AuBi₂CuO₂S₂ [P-4m2] by r²SCAN+D3(BJ) → density 9.628 g/cm³, mean distance to the nearest neighbour 2.440 Å, lattice constant a 3.860 Å, lattice constant c 8.967 Å, mean distance from the Au site to its 4 nearest neighbours 2.567 Å
AlCa₂O₆Sb [Fm-3m] by PBEsol → density 4.805 g/cm³, mean distance to the nearest neighbour 2.050 Å, lattice constant a 7.658 Å, mean distance from the Ca site to its 12 nearest neighbours 2.708 Å